Computed values

We ran r2SCAN on WMo2Al (Fm-3m) and found that its bulk modulus is 238 GPa.
We ran the study of doping limits (r²SCAN, against HSE06's band edges) on monoclinic Zn2PtO4 (P21/m) and found that its p-type doping limit above the valence-band top is 1.03 eV, its n-type doping limit below the conduction-band bottom is 1.31 eV and its lower doping limit is 1.03 eV.
We ran DD-RSH-CAM with spin-orbit coupling on rhombohedral Ge2Si17 (R3) and found that its calculated excess of the least direct gap over the band gap by DD-RSH-CAM is 0.32 eV.
We ran r2SCAN on monoclinic BaZn2(AsO4)2 (C2/c) and found that its net magnetic moment is 0.00 μB/atom.